Computed values

Task: estimate the r2SCAN meta-GGA result for Ag2IrZn6 [#12].
Answer: density ρ 10.16 g/cc, average nearest-neighbour interatomic distance 2.628 angstrom, lattice parameter a 8.951 angstrom, b 3.948 angstrom, c-axis length 8.076 angstrom and lattice angle β of the conventional cell 113.6 °

Task: estimate the DFT (PBEsol) result for CGaSc2Y [#123].
Answer: second-order elastic constant C33 226.7 GPa, second-order elastic constant C44 67.17 GPa, ν (Hill average) 0.182, polycrystalline longitudinal elastic wave velocity vl 6.712 km s⁻¹, polycrystalline transverse sound velocity 4.185 km s⁻¹ and elastic Debye temperature θD 514.3 K

Task: estimate the M08-HX result for the Ru_{Bi} defect (site 2 of 2) in Bi2O4Sr [#12] (1 in 8).
Answer: calculated maximum bandgap in the neighbourhood of the Fermi energy 5.478 eV, calculated energy gap between occupied and unoccupied states 5.478 eV, total magnetization of the cell 1 μ_B and largest local magnetic moment (spin contribution) 0.886 μ_B

Q: What does rVV10 give for S2Se3TeZr3 [#8]?
A: The average volume per atom is 26.3 Å³ per atom.

Q: What does r2SCAN meta-GGA give for pseudobrookite O5Sc2Ti(001) surface (20.0 Å film)?
A: The surface energy γ is 1.20 J m-2.

Task: estimate the r2SCAN meta-GGA result for the Te_{Se} defect (next to 3 Cd and 1 Mg) in Cd6MgSe8Zn [#111] (1 in 16).
Answer: ΔE_sub 0.62 eV

Task: estimate the HSE06 hybrid DFT result for CrF6Tl2 [#164].
Answer: largest local magnetic moment (spin contribution) 2.027 μ_B

Task: estimate the r2SCAN meta-GGA result for C4TaW2Zr [#11].
Answer: average DOS within approximately ±0.4 eV of the Fermi level 0.236 states/eV per atom

Task: estimate the r2SCAN meta-GGA result for a neutral N-on-C antisite (next to 3 Hf and 3 V) in Hf5VC2N4 [P3m1] (48-atom cell) (remark: doubtful).
Answer: avg. 1NN radial relaxation around the defect (+ outward, − inward) 0.070 angstrom

Q: What does r2SCAN meta-GGA give for PtS2Sc6 [#189]?
A: The average DOS within approximately ±0.4 eV of the Fermi level is 0.975 states/eV per atom, the Voigt–Reuss–Hill shear modulus is 23.84 GPa, the E_VRH is 65.65 GPa, the second-order elastic constant C11 is 111.0 GPa, the second-order elastic constant C12 is 99.61 GPa and the second-order elastic constant C13 is 62.51 GPa.

Q: What does DFT (PBEsol) give for a neutral O vacancy (4-fold site) in RbScS2O8 [P-3] (36-atom cell, from the pure elements)?
A: The formation energy is 2.52 eV.

Q: What does r2SCAN+D3(BJ) give for the Se_{P} defect in P2S4Zr5 [#166] (1 in 6)?
A: The lattice parameter a is 3.634 angstrom, the c-axis length is 55.92 angstrom, the average of the 6 shortest interatomic distances from the doping site is 2.724 angstrom and the ΔV/V (per-atom volumes) is 1.002 %.

Q: What does SCAN give for AlAs2Ga4N3 [#1] (remark: doubtful: it includes the strain energy of another functional's geometry)?
A: The enthalpy of formation is -0.40 eV per atom.

Task: estimate the HSE06 hybrid DFT result for the (101) surface of BaAlGeF [P4/nmm] (7.7 Å film).
Answer: CBM depth below vacuum 1.97 eV

Task: estimate the r2SCAN meta-GGA result for AuBiInNi3(11-20) surface [#156] (4.4 Å film).
Answer: average nearest-neighbour interatomic distance 2.552 angstrom, film thickness (nucleus to nucleus) 3.455 angstrom and minimum interatomic distance 2.513 angstrom

Q: What does r2SCAN meta-GGA give for SrSnZnSb2 [Cmc21]?
A: The enthalpy of formation is -0.47 eV per atom.